Computed values

GaAlO₃ (R3, No. 146) / PBE / lattice parameter along the a axis 4.995 Å / c 13.64 Å / ρ_calc 4.889 g/cm3 / mean nearest-neighbor separation 1.898 Å / minimum distance from O to its nearest neighbors 1.865 Å / largest O–ligand distance in the first coordination shell 2.214 Å